Simulation summary

| Compound | Space group | Functional | Remark | Result |
|---|---|---|---|---|
| Bi2Cr4V3Te6 | P-3m1 | r2SCAN+rVV10 | the magnetic order is undecided | maximum local magnetic moment 3.47 μ_B; saturation magnetic polarisation Js 0.15 T; absolute value of the spin polarization at EF 49 %; energetic preference for ferromagnetism over the lowest-lying alternative ordering -2 meV per magnetic atom |
| hexagonal La2NiInO6 | No. 193 | r2SCAN+U | the magnetic order is undecided | maximum local magnetic moment 1.18 μ_B; saturation magnetic polarisation Js 0.00 T; absolute value of the spin polarization at EF 0.00 %; energetic preference for ferromagnetism over the lowest-lying alternative ordering 0.0 meV per magnetic atom |
| trigonal In2N | No. 164 | r2SCAN meta-GGA | the magnetic order is undecided | maximum local magnetic moment 0.45 μ_B; saturation magnetic polarisation Js 0.00 T; absolute value of the spin polarization at EF 0.00 %; energetic preference for ferromagnetism over the lowest-lying alternative ordering -1 meV per magnetic atom |
| triclinic ReFeNi2 | No. 2 | r2SCAN meta-GGA | the magnetic order is undecided | maximum local magnetic moment 3.14 μ_B; saturation magnetic polarisation Js 1.02 T; absolute value of the spin polarization at EF 32 % |
| rhombohedral MnCo2Al4 | No. 166 | r2SCAN meta-GGA | - | maximum local magnetic moment 3.17 μ_B; saturation magnetic polarisation Js 0.00 T; absolute value of the spin polarization at EF 0.00 %; energetic preference for ferromagnetism over the lowest-lying alternative ordering -16 meV per magnetic atom |
| tetragonal Rh4O3 | No. 115 | r2SCAN meta-GGA | the magnetic order is undecided | maximum local magnetic moment 0.10 μ_B; saturation magnetic polarisation Js 0.03 T; absolute value of the spin polarization at EF 1 %; energetic preference for ferromagnetism over the lowest-lying alternative ordering 0.0 meV per magnetic atom |
| La5PtGa3P | Imm2 | r2SCAN meta-GGA | the magnetic order is undecided | maximum local magnetic moment 0.08 μ_B; saturation magnetic polarisation Js 0.03 T; absolute value of the spin polarization at EF 7 % |
| orthorhombic Y4B3 | No. 47 | r2SCAN meta-GGA | the magnetic order is undecided | maximum local magnetic moment 0.44 μ_B; saturation magnetic polarisation Js 0.01 T; absolute value of the spin polarization at EF 2 %; energetic preference for ferromagnetism over the lowest-lying alternative ordering -2 meV per magnetic atom |
| YCo2Cu2Al | Cmmm | DFT (PBEsol) | the magnetic order is undecided | maximum local magnetic moment 0.88 μ_B; saturation magnetic polarisation Js 0.00 T; absolute value of the spin polarization at EF 0.00 %; energetic preference for ferromagnetism over the lowest-lying alternative ordering -2 meV per magnetic atom |
| orthorhombic Mn2Rh2S5 | No. 60 | r2SCAN+rVV10 | - | maximum local magnetic moment 4.02 μ_B; saturation magnetic polarisation Js 0.00 T; energetic preference for ferromagnetism over the lowest-lying alternative ordering -129 meV per magnetic atom |
| tetragonal Ti7Tc3O20 | No. 109 | r2SCAN+U | - | maximum local magnetic moment 1.61 μ_B; saturation magnetic polarisation Js 0.11 T |
| triclinic SrCuSb2O5 | No. 2 | r2SCAN meta-GGA | - | maximum local magnetic moment 0.63 μ_B; saturation magnetic polarisation Js 0.00 T; energetic preference for ferromagnetism over the lowest-lying alternative ordering -4 meV per magnetic atom |
| triclinic NiTiSiO5 | No. 1 | r2SCAN+U | - | maximum local magnetic moment 1.69 μ_B; saturation magnetic polarisation Js 0.00 T; energetic preference for ferromagnetism over the lowest-lying alternative ordering -2 meV per magnetic atom |
| trigonal Ni3Pd9B2 | No. 164 | r2SCAN meta-GGA | - | maximum local magnetic moment 1.30 μ_B; saturation magnetic polarisation Js 0.00 T; absolute value of the spin polarization at EF 0.00 %; energetic preference for ferromagnetism over the lowest-lying alternative ordering -23 meV per magnetic atom |
| MnV4O5 | C2/m | r2SCAN+U | - | maximum local magnetic moment 4.17 μ_B; saturation magnetic polarisation Js 0.00 T; energetic preference for ferromagnetism over the lowest-lying alternative ordering -265 meV per magnetic atom |
| triclinic BiCu4O3 | No. 2 | r2SCAN+rVV10 | the magnetic order is undecided | maximum local magnetic moment 0.34 μ_B; saturation magnetic polarisation Js 0.09 T; absolute value of the spin polarization at EF 61 %; energetic preference for ferromagnetism over the lowest-lying alternative ordering 0.0 meV per magnetic atom |